Calculated properties

Calculations on cesium hexaiodostannate(IV) double perovskite with PBE+D3(BJ) yield a heat of formation of -1.26 eV per atom.
Calculations on In₂B₃N₃As₂ (No. 160) with LDA (remark: doubtful: it includes the strain energy of another functional's geometry) yield a heat of formation of 0.00 eV per atom.